DFT results

crystal & symmetry & system & theory & remark & result \\
\hline
Zr$_2$TaRu$_6$Sn$_3$ & #65 & - & PET-OMAD-S (machine-learned potential) & doubtful: the cell is unstable against strain in DFT & G$_{VRH}$ 83.77 GPa; VRH Young's modulus 220.5 GPa; ν$_H$ 0.316; longitudinal acoustic velocity (polycrystalline average) 5.256 km/s; transverse acoustic velocity v$_T$ in polycrystalline form 2.725 km/s; Debye temperature (elastic) 358.4 K \\
2H-YCuO$_2$ & #194 & - & BLYP & - & cell volume per atom 16.1 Å³ per atom \\
YCuS2 & P3m1 & on the lattice of YCuSe2 & r2SCAN & - & lowest zone-centre optic mode frequency (negative when imaginary) -35.65 cm-1 \\
TaMo$_3$ & #71 & - & r2SCAN & - & cell volume per atom 16.1 Å³ per atom \\
Ba$_2$AgAuO$_4$ & #12 & - & B1WC & - & cell volume per atom 17.3 Å³ per atom \\
PtTe5 & P2/m & +2.25% shear strain between [010] and [100] & PBEsol & - & lowest zone-centre optic mode frequency (negative when imaginary) 53.67 cm-1 \\
CaGaAlS$_4$ & #125 & - & DD-r²SCANH & - & calculated E$_{gap}$ 4.15 eV \\
LiAuH$_2$ & #166 & - & PET-MAD-S 1.6 (machine-learned potential) & - & lowest zone-centre optic mode frequency (negative when imaginary) 213.0 cm-1 \\